First-principles data

Q: What does r2SCAN give for the neutral O vacancy (V(O)) (site 2 of 2) in Zr4O [R-3, rhombohedral] (Zr-rich case, periodic cell with 30 atoms)?
A: The formation enthalpy is 0.04 eV.

Task: estimate the HSE06 result for Cd-site Ga (Ga(Cd)) (next to 1 S and 3 Se) in MgCd5S2Se4 [R3, rhombohedral] (substituted fraction x = 1/10).
Answer: calculated maximum gap around the Fermi energy 1.641 eV and calculated gap between the highest occupied and lowest unoccupied levels 0.000 eV